Formula  Case  Theory  Remark  Average ICOHP of the F-Au bonds for added F coordinated to 2 Au [eV]  Mean ICOBI per F–Au bond, added F with 2 Au neighbours
F-covered Au(111) at a coverage of 10.3 F atoms/nm², starting from the clean surface  cell area 0.87 nm²  r2SCAN+rVV10  a rebuilt layer, which a real surface needn't reach; from a provisional projection  -1.56  0.21